DFT results

Calculations on scheelite-type calcium molybdenum oxide ((110)-plane biaxial strain: -0.5%) with DFT-PBEsol yield a strain energy of 0.264 meV atom⁻¹ and a ⟨σ_∥⟩ (tension positive) of -0.660 GPa.

With DFT-r2SCAN, we obtain for cubic cuprous nitride (+1.5% [111] uniaxial strain) a strain energy of 0.533 meV atom⁻¹ and a uniaxial stress σ (positive in tension) of 0.850 GPa.

Calculations on orthorhombic tungsten diphosphide (+2% equibiaxial strain in (001), other strain components zero) with PET-OMAD-S (machine-learned potential) yield a strain energy of 15.60 meV atom⁻¹ and a ⟨σ_∥⟩ (tension positive) of 8.313 GPa.

With DFT-r2SCAN, we obtain for ordered ZnS0.4Se0.6 in Imm2 (+1.2% [010] uniaxial strain) a strain energy of 0.833 meV atom⁻¹ and a uniaxial stress σ (positive in tension) of 1.034 GPa.

With DFT-PBEsol, we obtain for K2Li4BiSb in Pmm2 (-2.25% [001] uniaxial strain) a strain energy of 0.518 meV atom⁻¹ and a uniaxial stress σ (positive in tension) of -0.276 GPa.

Calculations on Cu2InGaSe2Te2 in C2 (+3% biaxial strain in the (001) plane, other dimensions held) with PET-OMAD-S (machine-learned potential) yield a strain energy of 17.42 meV atom⁻¹ and a ⟨σ_∥⟩ (tension positive) of 3.396 GPa.

Calculations on Ga2AlNP2 in I-4m2 ((001)-plane biaxial strain: -1.2%) with DFT-r2SCAN yield a strain energy of 2.703 meV atom⁻¹ and a ⟨σ_∥⟩ (tension positive) of -2.179 GPa.

Calculations on Si3GeSn2 in I-4m2 ((001)-plane biaxial strain: +2%) with PET-OMAD-S (machine-learned potential) yield a strain energy of 5.464 meV atom⁻¹ and a ⟨σ_∥⟩ (tension positive) of 1.713 GPa.

With SOGGA, we obtain for AlB2N3 in I-4m2 ((001)-plane biaxial strain: -0.5%) a strain energy of 0.773 meV atom⁻¹ and a ⟨σ_∥⟩ (tension positive) of -3.135 GPa.

Calculations on ordered In0.75Ga0.25Te0.5Se0.5 in R3m ([1-100], [11-20] shear strain component = +2.25%) with PET-MAD-S 1.6+D3(BJ) (machine-learned potential) yield a strain energy of 0.941 meV atom⁻¹ and a τ of 0.464 GPa.

With vdW-DF3-opt1, we obtain for 2H-WS2 in P63/mmc (+2% biaxial strain in the (0001) plane, other dimensions held) a strain energy of 12.18 meV atom⁻¹ and a ⟨σ_∥⟩ (tension positive) of 5.564 GPa.

Calculations on wurtzite BeO in P63mc (+2% uniaxial strain along [11-20]) with DFT-PBEsol yield a strain energy of 2.999 meV atom⁻¹ and a uniaxial stress σ (positive in tension) of 7.388 GPa.